crystal & system & functional & remark & result \\
\hline
clean Mo(110) surface after uptake of 4.8 Br atoms/nm² & reaction 1/2 Br2(g) → Br(surface), 0.84 nm^2 surface supercell & r2SCAN+rVV10 & this method missed its lab check & mean energy change of the reaction on going from zero to this coverage -3.07 eV; mean ΔE_rxn from 3.6 nm⁻² up to this coverage -3.01 eV \\
pristine surface of amorphous InGaZnO4 & C atom (bonded to 3 H and Zn) of intact adsorbed ZnMe2, 0.86 nm⁻² coverage & PBEsol ΔSCF on r2SCAN+rVV10 geometries & its lab check passed, but had no case like this; one small patch, and a learned potential made the glass; at best metastable, as a reacted form is lower & C 1s core-level binding energy (CLBE, from the surface's pre-adsorption vacuum level, aligned to one measured peak) 289.20 eV \\